Computed values

- Hg3CdSe2Te2 (space group R3m): HSE06 hybrid DFT ΔE_f -0.4 eV per atom
- LaScRh (space group P4/nmm): vdW-DF2 (remark: doubtful: it relaxed to a cell whose proportions differ from the given one's by over 8%) computed bandgap energy 0.0 eV
- Hf4ZnCu (space group P4/mmm, tetragonal): GGA-PBEsol electron-phonon resistivity at 300 K 47 μΩ·cm
- WMoIrCo (space group Pmmm), +2.4% biaxial strain in the (001) plane: PET-OMat-S (machine-learned potential) lowest q = 0 optical phonon frequency ν_opt (minus sign if imaginary) 113.2 cm^-1